First-principles data

With rev-vdW-DF2, we obtain for Ge6SnSe8 [R-3] (+3.6% shear strain between [1-100] and [0001]) (remark: doubtful: the gap is so narrow that the bands may be inverted) an electron band mass of 0.80 m₀.
With rVV10, we obtain for C₁₂H₁₄N₄O₆Zn [P-1] an electron band mass of 1.88 m₀.